Computed values

zinc-blende GaAs(110) surface, 8.2-Å-thick slab by PBEsol+D3(BJ)+SOC => conduction band minimum below the vacuum level 3.99 eV [expt.: electron affinity = 4.07 eV (single crystal, (110) face, photoelectric threshold minus gap)]
monoclinic In3GaN4 (Pm), point defect Si_N (site 4 of 4), 25% Si doping by DFT (LDA) => lattice parameter a 5.922 angstrom, cell parameter along the b axis 3.318 angstrom, lattice parameter c 6.542 angstrom, average nearest-neighbor distance at the 4-coordinate dopant site 2.487 angstrom, relative variation of the volume per atom 14.43 %
tetragonal NaZnSb(100) surface (P4/nmm), 4.4-Å-thick slab by DFT-PBEsol => surface energy σ 0.41 J m⁻²
lonsdaleite-type Sn(0001) surface, 11.4-Å-thick slab passivated with hydrogen by DFT-r2SCAN => surface energy referenced to the bulk and molecular H2 0.398 J m⁻²
Sc3AlIn2N6 (Cm) by vdW-DF-cx (remark: doubtful) => hole conductivity effective mass (directional harmonic mean) 0.652 m_e
In2SeS (P-6m2), Cd substituting for In (next to 1 In and 3 Se), 1 in 16 by PBE+D4 (remark: doubtful: the moment doesn't fit the electron count, so bands are partly filled on this k-mesh) => total spin magnetic moment of the cell 0.527 Bohr magnetons, maximum atom-resolved spin moment 0.029 Bohr magnetons
InSb-I, point defect As_Sb, 1 in every 16 substituted by PBE0 => calculated largest energy gap near the Fermi level 0.897 eV, calculated ε(lowest unoccupied) − ε(highest occupied) 0.897 eV [expt.: undoped InSb (ZnS type, F-43m): band gap = 0.17 eV (298 K)]
rhombohedral PtAu (R-3m) by DFT-PBE => density of states within about 0.4 eV of the Fermi energy 0.640 states/eV per atom
monoclinic HfSnGeSi3N8 (Pm) by AM05 => calculated energy gap 1.95 eV
trigonal CaAl2Si2 (P-3m1), with +1% equibiaxial strain applied parallel to (0001) by MS2 => density of states within about 0.4 eV of the Fermi energy 0.095 states/eV per atom
monoclinic Hf3ZrSi4C8 (Cm) by PET-MAD-S 1.6 (machine-learned potential) => ΔHf -0.22 eV/atom
trigonal BaSi2 (P-3m1), point defect La_Ba, 1 in every 9 substituted by DFT-PBE => density of states within about 0.4 eV of the Fermi energy 0.354 states/eV per atom